First-principles data

ferroelectric LiNbO₃ (space group R3c), In(Nb); HSE06; distance from the In atom to its nearest neighbour, O (charge +1) 2.01 Å; displacement of the In atom from the lattice site (charge +1) 0.61 Å; distance from the In atom to its nearest neighbour, O (charge -2) 2.08 Å; displacement of the In atom from the lattice site (charge -2) 0.06 Å
Si₂ON₂ (space group Cmc2₁), In(Si); DD-RSH-CAM; distance from the In atom to its nearest neighbour, O (charge +3) 1.98 Å; displacement of the In atom from the lattice site (charge +3) 2.19 Å; distance from the In atom to its nearest neighbour, O (charge +1) 1.90 Å; displacement of the In atom from the lattice site (charge +1) 0.33 Å; distance from the In atom to its nearest neighbour, O (charge 0) 1.92 Å; displacement of the In atom from the lattice site (charge 0) 0.34 Å
ordered Hf₀.₅Zr₀.₅O₂ (space group P2₁), In(Zr), atomically ordered alloy; DD-RSH-CAM; distance from the In atom to its nearest neighbour, O (charge +1) 2.07 Å; displacement of the In atom from the lattice site (charge +1) 0.17 Å; distance from the In atom to its nearest neighbour, O (charge -1) 2.09 Å; displacement of the In atom from the lattice site (charge -1) 0.05 Å
ordered inverse spinel Zn₂SnO₄ (space group P4₁22), In(Zn), Wyckoff 4a site, 6-fold coordinated by O, mean neighbour distance 2.13 Å; DD-RSH-CAM; distance from the In atom to its nearest neighbour, O (charge +1) 2.10 Å; displacement of the In atom from the lattice site (charge +1) 0.02 Å
monoclinic ZrO2 (space group P21/c), In on Zr's site; DD-RSH-CAM (remark: this charge state isn't settled); distance from the In atom to its nearest neighbour, O (charge +3) 2.11 Å; displacement of the In atom from the lattice site (charge +3) 0.34 Å; distance from the In atom to its nearest neighbour, O (charge +2) 2.09 Å; displacement of the In atom from the lattice site (charge +2) 0.42 Å; distance from the In atom to its nearest neighbour, O (charge +1) 2.09 Å; displacement of the In atom from the lattice site (charge +1) 0.24 Å
monoclinic Ga₂O₃, In(Ga), 4i Wyckoff site, 6 O neighbours, mean distance 2.00 Å; r2SCAN; distance from the In atom to its nearest neighbour, O (charge 0) 2.07 Å; displacement of the In atom from the lattice site (charge 0) 0.05 Å
Pb₂ZrTiO₆ (space group R3m), In(Zr); DD-RSH-CAM (remark: this charge state isn't settled); distance from the In atom to its nearest neighbour, O (charge +3) 2.09 Å; displacement of the In atom from the lattice site (charge +3) 0.24 Å; distance from the In atom to its nearest neighbour, O (charge +2) 2.02 Å; displacement of the In atom from the lattice site (charge +2) 0.46 Å; distance from the In atom to its nearest neighbour, O (charge -1) 2.08 Å; displacement of the In atom from the lattice site (charge -1) 0.07 Å
m-HfO₂, In(Hf); r2SCAN; distance from the In atom to its nearest neighbour, O (charge +1) 2.08 Å; displacement of the In atom from the lattice site (charge +1) 0.14 Å; distance from the In atom to its nearest neighbour, O (charge 0) 2.11 Å; displacement of the In atom from the lattice site (charge 0) 0.12 Å; distance from the In atom to its nearest neighbour, O (charge -1) 2.11 Å; displacement of the In atom from the lattice site (charge -1) 0.05 Å
rhombohedral YOF, In(Y); DD-RSH-CAM (remark: this charge state isn't settled); distance from the In atom to its nearest neighbour, O (charge -2) 2.43 Å; displacement of the In atom from the lattice site (charge -2) 0.02 Å
B-Ta₂O₅, In(Ta); HSE06; distance from the In atom to its nearest neighbour, O (charge 0) 2.00 Å; displacement of the In atom from the lattice site (charge 0) 0.29 Å; distance from the In atom to its nearest neighbour, O (charge -1) 2.06 Å; displacement of the In atom from the lattice site (charge -1) 0.13 Å; distance from the In atom to its nearest neighbour, O (charge -2) 2.04 Å; displacement of the In atom from the lattice site (charge -2) 0.04 Å
cubic Sc₂O₃, In(Sc), Wyckoff 8a site, 6-fold coordinated by O, mean neighbour distance 2.12 Å; DD-RSH-CAM (remark: this charge state isn't settled); distance from the In atom to its nearest neighbour, O (charge +2) 2.04 Å; displacement of the In atom from the lattice site (charge +2) 0.36 Å; distance from the In atom to its nearest neighbour, O (charge +1) 2.12 Å; displacement of the In atom from the lattice site (charge +1) 0.09 Å; distance from the In atom to its nearest neighbour, O (charge 0) 2.17 Å; displacement of the In atom from the lattice site (charge 0) 0.00 Å
B-Nb₂O₅, In(Nb); HSE06; distance from the In atom to its nearest neighbour, O (charge 0) 2.01 Å; displacement of the In atom from the lattice site (charge 0) 0.26 Å; distance from the In atom to its nearest neighbour, O (charge -1) 2.08 Å; displacement of the In atom from the lattice site (charge -1) 0.16 Å; distance from the In atom to its nearest neighbour, O (charge -2) 2.05 Å; displacement of the In atom from the lattice site (charge -2) 0.09 Å